When WCrN₂ (P3m1, trigonal) is calculated with PBEsol, the N(E) within ~0.2 eV of E_F is 0.459 states/eV per atom, the average band velocity magnitude at E_F is 2.642 10⁵ m/s, the spin polarisation near the Fermi level is 45.23 % and the largest single-site spin moment (m_max) is 1.455 Bohr magnetons.
We ran PET-MAD-S 1.6 (machine-learned potential) on TaSi₃C₄ (Pm, monoclinic) (under 3 GPa) and found that its volume per atom is 11.9 Å3/atom.